Crystal & Case & Method & Ionisation energy [eV] \\
\hline
(11-20)-oriented CuPt-type In0.5Ga0.5P surface & 7.9-Å-thick slab & DFT (LDA) & 5.2 \\